First-principles data

| Compound | Symmetry | Functional | Result |
|---|---|---|---|
| Rb2CaPd3F12 | C2/m | DFT-r2SCAN | average volume per atom 16.7 Å^3/atom |
| Co<sub>2</sub>ZrGe<sub>2</sub> | I4/mmm, no. 139 | DFT-r2SCAN | second-order elastic constant C<sub>11</sub> 236 GPa; second-order elastic constant C<sub>12</sub> 97.2 GPa; second-order elastic constant C<sub>13</sub> 124 GPa; second-order elastic constant C<sub>33</sub> 262 GPa; second-order elastic constant C<sub>44</sub> 84.1 GPa; second-order elastic constant C<sub>66</sub> 91.0 GPa |
| Ru<sub>5</sub>V<sub>4</sub>Nb | P4/mmm, no. 123 | DFT-r2SCAN | average atomic basin volume of niobium from Bader analysis 14.9 Å³; average atomic basin volume of vanadium from Bader analysis 9.1 Å³; average atomic basin volume of ruthenium from Bader analysis 17.6 Å³ |
| Al<sub>2</sub>Ga<sub>8</sub>In | C2/m, no. 12 | DFT-r2SCAN | width of the hyperbolic frequency range 0.00 eV; interband ε<sub>2</sub> averaged over 800–2500 nm 85 |